DFT results

MgCu₆OF₁₁ in P1 was studied in r2SCAN meta-GGA, where its minimum Cu–F interatomic distance equals 1.86 Å, its minimum Cu–O interatomic distance equals 1.87 Å and its minimum Mg–F interatomic distance equals 1.92 Å.
GaPt₄Ca₂Si₃ in P4̄m2 was studied in r2SCAN meta-GGA, where its minimum Pt–Si interatomic distance equals 2.37 Å, its minimum Pt–Ga interatomic distance equals 2.50 Å and its minimum Ca–Pt interatomic distance equals 3.18 Å.
Tl2HgZnCl6 in C2/m was studied in r2SCAN+rVV10, where its minimum Zn–Cl interatomic distance equals 2.39 Å, its minimum Hg–Cl interatomic distance equals 2.42 Å and its minimum Tl–Cl interatomic distance equals 3.17 Å.
Ni2TiTe3 in P21/m was studied in r2SCAN+rVV10, where its minimum Ni–Te interatomic distance equals 2.51 Å and its minimum Ni–Ti interatomic distance equals 2.61 Å.
Within r2SCAN meta-GGA, Ga₃Pt₉B₄ in P6̄2c is found to have a minimum Pt–B interatomic distance of 2.15 Å and a minimum Pt–Ga interatomic distance of 2.50 Å.
Cu₃Tm₂KSe₅ in Cmcm was studied in r2SCAN meta-GGA, where its minimum Cu–Se interatomic distance equals 2.41 Å, its minimum Tm–Se interatomic distance equals 2.75 Å and its minimum K–Se interatomic distance equals 3.35 Å.
Within r2SCAN+U, cubic double perovskite ReCrSr₂O₆ is found to have a minimum Re–O interatomic distance of 1.95 Å, a minimum Cr–O interatomic distance of 1.96 Å and a minimum Sr–O interatomic distance of 2.76 Å.
Within r2SCAN meta-GGA, Mg₂SrH₆ in P4/mmm is found to have a minimum Mg–H interatomic distance of 1.80 Å and a minimum Sr–H interatomic distance of 2.55 Å.
CuSr₂Ge₂ in C2/m was studied in r2SCAN meta-GGA, where its distance between nearest germanium atoms equals 2.48 Å, its minimum Cu–Ge interatomic distance equals 2.50 Å and its minimum Sr–Ge interatomic distance equals 3.12 Å.
Np₂SrN₄ in Cmcm was studied in r2SCAN meta-GGA, where its minimum Np–N interatomic distance equals 2.03 Å and its minimum Sr–N interatomic distance equals 2.60 Å.
C20H23N3O6S2 in P1 was studied in r2SCAN+rVV10, where its minimum C–S interatomic distance equals 1.74 Å.
Sn₃Pd₄CaBa₂ in P4̄m2 was studied in r2SCAN meta-GGA, where its minimum Pd–Sn interatomic distance equals 2.70 Å, its minimum Ca–Pd interatomic distance equals 2.86 Å and its minimum Ba–Pd interatomic distance equals 3.55 Å.
Within r2SCAN meta-GGA, Tl₂TcSc₆ in P6̄2m is found to have a minimum Sc–Tc interatomic distance of 2.67 Å and a minimum Sc–Tl interatomic distance of 3.08 Å.
Within r2SCAN meta-GGA, Pt₃ScY₂Si₄ in P4̄m2 is found to have a minimum Pt–Si interatomic distance of 2.41 Å, a minimum Sc–Si interatomic distance of 2.64 Å and a minimum Y–Si interatomic distance of 3.12 Å.
Within r2SCAN meta-GGA, Pt₂MgLi₂O₆ in C2/m is found to have a minimum Pt–O interatomic distance of 2.01 Å, a minimum Mg–O interatomic distance of 2.02 Å and a minimum Li–O interatomic distance of 2.11 Å.
C₁₅H₁₂Br₂O in Cc was studied in r2SCAN+rVV10, where its minimum C–H interatomic distance equals 1.08 Å, its minimum C–O interatomic distance equals 1.22 Å, its distance between nearest carbon atoms equals 1.38 Å and its minimum C–Br interatomic distance equals 1.99 Å.
La12Mn5C15 in P-62m was studied in r2SCAN meta-GGA, where its distance between nearest carbon atoms equals 1.34 Å, its minimum Mn–C interatomic distance equals 1.76 Å and its minimum La–C interatomic distance equals 2.57 Å.
HfCoRhIn in F-43m was studied in r2SCAN meta-GGA, where its minimum Co–In interatomic distance equals 2.75 Å, its minimum Hf–Co interatomic distance equals 2.75 Å and its minimum Hf–Rh interatomic distance equals 2.75 Å.
MgLuKTe₃ in Cmcm was studied in r2SCAN+rVV10, where its minimum Mg–Te interatomic distance equals 2.73 Å, its minimum Lu–Te interatomic distance equals 3.05 Å and its minimum K–Te interatomic distance equals 3.53 Å.
BaSrAl2 in Cmcm was studied in r2SCAN+rVV10, where its distance between nearest aluminum atoms equals 2.61 Å, its minimum Sr–Al interatomic distance equals 3.43 Å and its minimum Ba–Al interatomic distance equals 3.61 Å.
Within r2SCAN meta-GGA, AlAg₂Ba in R3̄m is found to have a minimum Ag–Al interatomic distance of 2.71 Å and a minimum Ba–Ag interatomic distance of 3.39 Å.
Within r2SCAN meta-GGA, AlCo₂Si in P4/mmm is found to have a minimum Co–Si interatomic distance of 2.36 Å and a minimum Co–Al interatomic distance of 2.48 Å.
Within r2SCAN+U, CrCaKF₆ in P3̄1c is found to have a minimum Cr–F interatomic distance of 1.92 Å, a minimum Ca–F interatomic distance of 2.26 Å and a minimum K–F interatomic distance of 2.66 Å.
CaLaMgZn in F-43m was studied in r2SCAN meta-GGA, where its minimum Ca–Mg interatomic distance equals 3.32 Å, its minimum Ca–Zn interatomic distance equals 3.32 Å and its minimum La–Mg interatomic distance equals 3.32 Å.